Calculated properties

crystal; case; method; remark; result
clean (0001) surface of ruthenium; "reaction Ru(tmm)(CO)3 → C7H5O3Ru* + H* (by C-H scission; Ru(tmm)(CO)3 = tricarbonyl(trimethylenemethane)ruthenium) at a full inhibitor layer of trimethylamine (bound by NMe3 → C3H8N* + ½ H2; 3.2 per nm²), less one molecule per cell,, lateral cell area: 1.57 nm²"; rev-vdW-DF2//r²SCAN+rVV10; "not checked against measurements; other bonds change too"; reaction energy from the separated reactants to the adsorbed products -3.15 eV
amorphous InGaZnO4; O atom (bonded to 1 In, 1 Ga and 1 Zn at 1.85 to 2.12 Å), defect-free, quenched sample 3; DFT-r2SCAN; "such values missed their lab check; a learned potential made the glass"; "¹⁷O QCC (C_Q) 5.02 MHz; quadrupolar asymmetry parameter ηQ 0.53"
a-HfO2 slab with 6.7 surface OH per nm²; "reaction O-[C3H9Si]* + Hf(NMe2)4 → O-Hf(NMe2)3* + [C3H9Si]NMe2 (Hf(NMe2)4 = tetrakis(dimethylamido)hafnium) at a full inhibitor layer of (diethylamino)trimethylsilane (bound by SiMe3(NEt2) + H* → SiC3H9* + C4H11N; 2.5 per nm²), lateral cell area: 1.19 nm²"; optB88-vdW//r²SCAN+rVV10; "not checked against measurements; an unconfirmed saddle; one patch of a glass that a learned potential made; other bonds change too"; "apparent barrier (transition state vs. separated reactants) 0.62 eV; transition-state energy relative to the adsorbed state 1.77 eV"
a-SiO2 slab with 4.1 surface OH per nm²; "reaction [C4H9O3P]H* + HfI4 → [C4H9O3P]HfI3* + HI at a full inhibitor layer of butylphosphonic acid (bound by BuPO3H2 + OH* → PC4H10O3* + H2O; 3.4 per nm²), less one molecule per cell,, lateral cell area: 1.45 nm²"; optB88-vdW//r²SCAN+rVV10; "not checked against measurements; from a constrained structure, not a true saddle; one patch of a glass that a learned potential made; the products lie above the transition state; the slab has a lower form"; apparent barrier (transition state vs. separated reactants) -1.85 eV
reaction MoCp2* + H* → Mo(Cp)* + CpH* on Mo(321); -; harmonic transition-state theory on r²SCAN+rVV10//rev-vdW-DF2; "the same calculation in rev-vdW-DF2 missed its lab check on barriers; the saddle is only one stage's, and another may be higher; the barrier may be far too high, as the path may not begin at the reactant's lowest pose; DFT didn't follow the whole path; the saddle is mainly another motion than the bond's breaking"; "log10 of the forward rate constant in s⁻¹ at 200 °C, per site at unit coverages -4.6; log10 of the forward rate constant in s⁻¹ at 300 °C, per site at unit coverages -1.6; log10 of the forward rate constant in s⁻¹ at 400 °C, per site at unit coverages 0.6; log₁₀(k_−1/s⁻¹), reverse step, per site with θ = 1 for each reacting adsorbate, T = 300 °C 5.4"
the gas-phase ion-pair formation e⁻ + CH2FI → CHFI⁺ + H⁻ + e⁻; -; r²SCAN-D4//ωB97X-D3(BJ); not checked against measurements; thermodynamic threshold (T = 0 K) 11.47 eV